Ba3Mg4Pd4 (Immm) by DFT-r2SCAN → Mg–Pd nearest-neighbor distance 2.80 Å, Ba–Pd nearest-neighbor distance 3.26 Å
Rb4Tl3AgBr8 (#166) by r2SCAN+rVV10 → Ag–Br nearest-neighbor distance 3.03 Å, Tl–Br nearest-neighbor distance 3.28 Å, Rb–Br nearest-neighbor distance 3.34 Å
Na2CdPuS4 (#10) by DFT-r2SCAN → Pu–S nearest-neighbor distance 2.68 Å, Cd–S nearest-neighbor distance 2.73 Å, Na–S nearest-neighbor distance 2.83 Å
La4Ni2N (#12) by DFT-r2SCAN → La–N nearest-neighbor distance 2.60 Å, smallest nickel–nickel separation d_min 2.60 Å
Ni4Cu4Zn (#139) by DFT-r2SCAN → smallest nickel–nickel separation d_min 2.41 Å, Ni–Cu nearest-neighbor distance 2.47 Å, Cu–Zn nearest-neighbor distance 2.53 Å
MgZr4Ru5 (#123) by DFT-r2SCAN → Zr–Ru nearest-neighbor distance 2.72 Å, Mg–Ru nearest-neighbor distance 2.80 Å
C14H12CaN2O10 (#2) by r2SCAN+rVV10 → O–H nearest-neighbor distance 0.96 Å, C–H nearest-neighbor distance 1.08 Å, O–N nearest-neighbor distance 1.22 Å, C–O nearest-neighbor distance 1.25 Å, smallest carbon–carbon separation d_min 1.39 Å, Ca–O nearest-neighbor distance 2.33 Å
KAg2HfF8 (#2) by DFT-r2SCAN → Hf–F nearest-neighbor distance 2.00 Å, Ag–F nearest-neighbor distance 2.16 Å, K–F nearest-neighbor distance 2.61 Å